First-principles data

gas-phase electron-impact dissociative ionization e + NbCl5(OH2) → NbCl4(OH2)⁺ + Cl + 2e | PBE0-D3(BJ)//ωB97X-D3(BJ) (remark: not checked against measurements) | thermochemical threshold energy at 0 K 10.32 eV